[MACE-MPA-0 (machine-learned potential)] Sb₇As (R3m, #160): lowest zone-center optical phonon frequency (negative if imaginary) = 45.82 1/cm
[DFT-LDA] CdLiF₃ (Pm3̄m, #221): bulk modulus = 121 GPa
[PW91] NiCuCo (P3m1, #156), same cell size and shape as CoPdNi: electronic DOS in a window of about ±0.2 eV centered on the Fermi energy = 1.217 states/eV per atom, ⟨v_F⟩ = 2.690 10⁵ m/s, spin polarisation in the vicinity of the Fermi level = -71.12 %, largest on-site spin moment = 1.767 Bohr magnetons
[r2SCANh] InZnScO₄ (R3m, #160), biaxial ε_∥ = +3%, (0001) plane: calculated bandgap = 3.03 eV
[GGA-PBEsol] Pb₂ReTaSi₂ (C2/m, #12): Re-site bond length averaged over the 6 nearest neighbours = 2.898 Å
[LAK] MnCuO₂ (P1̄, #2): total magnetic moment per atom = 0.00 Bohr magnetons per atom
[r2SCAN meta-GGA] B2 AlPt (Pm3̄m, #221) (remark: without LO-TO splitting): highest phonon wavenumber at q = 0 (without LO–TO splitting) = 225 1/cm
[GGA-PBEsol] ScFeS3 (Pm-3m): E_form = -0.50 eV/atom
[HSE06@PBE] SnCs₂Br₃I₃ (Fmm2, #42): calculated bandgap = 1.07 eV [lab value: SnCs2Br3I3 (cubic, Fm-3m): band gap = 1.43 eV]
[r2SCAN meta-GGA] Fe₂Rb₄Cs₂O₅ (C2/m, #12): total magnetic moment per atom = 0.00 Bohr magnetons per atom
[GGA-PBE] Hf₃GeO₈ (Pmmm, #47): E_form = -3.00 eV/atom
[DFT-LDA] ordered GeS₀.₇₅Se₁.₂₅ (C2, #5), biaxial ε_∥ = -2%, (001) plane: calculated bandgap = 1.13 eV